Calculated properties

a Si vacancy near the interface of Al2O3 on 4H-SiC(0001), 1.4 Å into the 4H-SiC from interface 2, the C face, (000-1), of 4H-SiC against Al2O3, at a site bonded to 4 C by TASK (remark: one site in one model; the defect moves or rebonds away from this site; includes a wider rearrangement of the stack; not converged with the cell's size; the same calculation in HSE06 missed its lab check) -> ε(+2/0) − E_VBM, 4H-SiC 2.40 eV
interstitial H near the interface of SiO2 on the polar faces of 4H-SiC (model 3), 1.7 Å into the 4H-SiC from interface 1, the Si face, (0001), of 4H-SiC against SiO2, bonded to 1 C at charge +1, bonded to 3 Si at charge -1 by r2SCAN meta-GGA (remark: one site in one model; the same calculation in HSE06 missed its lab check) -> ε(+1/-1) − E_VBM, 4H-SiC 1.57 eV